Simulation summary

Q: What does rev-vdW-DF2//r2SCAN+rVV10 give for the reaction Cu* + TaCl5(g) → [1 Ta in Cu's place, with 4 Cl adsorbed]* + CuCl(g) at a top Cu atom (originally bonded to 1 O) on bare Cu2O(111) (1.24 nm² cell) (remark: not checked against measurements; a state may be metastable; another spin state is close in energy; its electronic state is in doubt; the new atom lies far from the old one's site)?
A: The ΔE of the conversion reaction is -1.34 eV.

Q: What does rev-vdW-DF2//r2SCAN+rVV10 give for the reaction Ti* + 2 Al(C2H5)3(g) → [2 Al in Ti's place, with 2 C2H5 adsorbed]* + Ti(C2H5)4(g) at a top Ti atom (originally bonded to 5 O) on TiO2 (rutile, P4₂/mnm, clean (110) surface) (1.15 nm² cell) (remark: not checked against measurements; a state may be metastable; sensitive to the slab's thickness; the new atom lies far from the old one's site)?
A: The ΔE of the conversion reaction is -1.93 eV.

Task: estimate the rev-vdW-DF2//r2SCAN+rVV10 result for the reaction Si* + GeCl4(g) → [1 Ge in Si's place]* + SiCl4(g) at a top Si atom (originally bonded to 4 O) on amorphous SiO2 with 1.4 free OH per nm² (1.45 nm² cell) (remark: not checked against measurements; one patch of a glass that a learned potential made; the site is in a strained three-membered ring; the surface is metastable, as it has a lower form).
Answer: ΔE of the conversion reaction 1.69 eV